First-principles data

With DFT-r2SCAN, we obtain for an O atom (bonded to 3 In and 1 Ga at 2.11 to 2.22 Å) in amorphous In-Ga oxide (In:Ga = 2:1) (defect-free, quenched sample 2) (remark: such values missed their lab check; a learned potential made the glass) a quadrupole coupling C_Q of ¹⁷O of -1.96 MHz and a field-gradient asymmetry η of 0.72.
With PBE0-D3(BJ)//ωB97X-D3(BJ), we obtain for the gas-phase dissociative electron attachment e⁻ + HfCp2(OMe)2 → HfCp2(OMe)⁻ + OCH3 (remark: not checked against measurements) a thermochemical threshold energy at 0 K of 4.09 eV.
With LAK ΔSCF on r2SCAN geometries, we obtain for a Ga atom (neighbours O at 1.84, 1.88, 1.88 and 1.93 Å; nearest metal In at 3.16 Å) in amorphous multicomponent oxide with In, Ga and Zn cations in a mole ratio of 2:1:1 (quenched, defect-free, sample ID 6) (remark: not checked against measurements; a learned potential made the glass) a core-level Ga 2p binding-energy shift (relative to its element's mean in the defect-free film) of 0.16 eV.
Calculations on an O atom (neighbours Ga at 1.86 Å (which has 4 O), Ga at 1.89 Å (5 O), Ga at 1.94 Å (5 O)) in non-crystalline Ga2O3 (quenched, defect-free, sample ID 1) with LAK ΔSCF on r2SCAN geometries (remark: not checked against measurements; a learned potential made the glass) yield a core-level O 1s binding-energy shift (relative to its element's mean in the defect-free film) of 0.39 eV.
With LC-ωPBE-D3(BJ)/SMD//B3LYP-D4, we obtain for Ge–Si bond oxidation in GeH2(SiH3)-SiH3 (SiGe cluster model) by aqueous H2O2 (3 additional explicit water molecules, 1 M etchant, stepwise oxidation) (remark: this method missed its lab check; in ωB97M-V/SMD it lies below a neighboring minimum, so is no barrier from that side) a Gibbs energy of the first transition state relative to the separated reactants (Si-O forms and 2 H transfers, 25 °C) of 101.1 kJ/mol.
With r2SCAN+rVV10, we obtain for NH adsorbed on TiN(111), with a full layer of NH in the places of the next N (coverage 1.08 per nm², intact) (remark: an idealized termination; a bond of the surface opens) a deformation energy of the surface of 3.13 eV, a deformation energy of the adsorbate of 0.02 eV, an interaction energy of the deformed adsorbate and surface of -5.98 eV, a nonlocal dispersion term of the adsorption energy of 0.02 eV, a zero-point energy change on adsorption of 0.14 eV and a highest harmonic wavenumber of the adsorbate of 3583 cm-1.
Calculations on B randomly substituted for Si in tungsten disilicide in #139 (concentration 18% on the silicon sublattice, 12.2 per 100 sites overall) with r2SCAN on PBEsol geometries yield a rough share of the projected density of states at the Fermi level (on W) of 91 %, a rough share of the projected density of states at the Fermi level (on Si) of 7 % and a rough share of the projected density of states at the Fermi level (on B) of 3 %.
With scalar-relativistic r2SCAN, we obtain for an isolated pair of neutral Al and Tl atoms (lowest electronic state found) an energy of the next electron configuration found above the lowest (2.2 Å apart) of 0.84 eV and an energy of the next electron configuration found above the lowest (2.4 Å apart) of 0.42 eV.